First-principles data

the aqueous cleavage of the Si-Si bond of SiF3-SiH3 (a cluster model of silicon) by water (helped by NH3), 3 further explicit waters, etchant at 1 mol/L, associative path by LC-ωPBE-D3(BJ)/SMD//B3LYP-D4 (remark: this method missed its lab check) => G(product complex) − G(separated reactants) at 25 °C -142.9 kJ/mol